Calculated properties

r2SCAN predicts that the Pb_{Rh} defect in B2 RhIn (1 in 16) has a cell parameter a of 3.240 Å, an average bond length at the dopant site (8 nearest neighbors) of 2.946 Å and a per-atom volume change ΔV/V_0 of 3.365 %.

MACE-MPA-0 (machine-learned potential) predicts that the (001) surface plane of monoclinic N1 Ta1 V2 (C2/m, no. 12) (8.4 Å film) has a surface energy σ of 2.8 J/m2.

HISS+SOC gives the (0001) surface plane of rhombohedral Li2 Na2 Pb1 Sb2 (R-3m, no. 166) (8.4 Å film) a calculated E_g^dir of 1.000 eV.

r2SCAN+SOC gives the (100) surface of Sr3As2 (Immm) (9.1 Å film) (remark: doubtful: it includes the strain energy of another functional's geometry) a surface energy σ of 0.8 J/m2.

PBEsol predicts that the Sb_{Si} defect (site 1 of 2) in trigonal C5 Nb1 Si2 Ti2 (P3m1, no. 156) (1 in 8) has a DOS within ~0.4 eV of E_F of 0.338 states/eV per atom.

PBEsol predicts that IrCo5Ni (Cm) has a magnetic moment per atom of 1.3 μ_B/atom.

PBEsol+DMFT gives the Cr_{Ti}^0 defect in orthorhombic C1 Cr1 N2 Ti2 (Immm, no. 71) (30-atom cell) a largest long-lived d-shell local moment in the paramagnetic state of 2.167 μ_B and a maximum equal-time d-shell moment of 2.635 μ_B.

r2SCAN gives the Y_{i}^0 defect in tetragonal Au2 In1 Y2 (P4/mbm, no. 127) (30-atom cell) a DOS within ~0.4 eV of E_F of 0.514 states/eV per atom.

vdW-DF-cx gives the Fe_{Mn} defect in monoclinic Mn1 Na2 O4 Sn1 (P2/m, no. 10) (1 in 4) (remark: doubtful: it includes the strain energy of another functional's geometry) a substitutional energy of 0.9 eV.

HSE06 gives rhombohedral Hg1 Se2 Te3 Zn4 (R3m, no. 160) a volume of 28 Å³/atom.

HISS gives the (010) surface of Sr2Sc2O5 (C2/m) (6.2 Å film) an ionisation energy of 5.5 eV.

LDA predicts that Nb2Cr (I4/mmm) has a DOS within ~0.4 eV of E_F of 1.100 states/eV per atom.

r2SCAN predicts that Ru substituting for Pb in tetragonal PbTiO3 (P4mm) (1 in 8) (remark: doubtful) has a maximum local spin moment of 1.441 μ_B.

LDA predicts that hexagonal Lu1 Ni1 Pb1 (P-62m, no. 189) has a DOS within ~0.4 eV of E_F of 0.436 states/eV per atom.

BEEF-vdW gives the (110) surface plane of tetragonal Al4 Au1 Sc5 (P4/mmm, no. 123) (9.5 Å film) (remark: doubtful: it includes the strain energy of another functional's geometry) a surface energy σ of 1.3 J/m2.

r2SCAN predicts that the Si_{C}^0 defect in rhombohedral C1 Ge2 Si1 (R3m, no. 160) (28-atom cell) has a maximum host-atom displacement Δr_max of 0.355 Å.